First-principles data

Formula & Space group & Method & Calculated least direct gap [eV] \\
\hline
BaMnGaF$_7$ & No. 15 & r²SCAN+U & 4.19 \\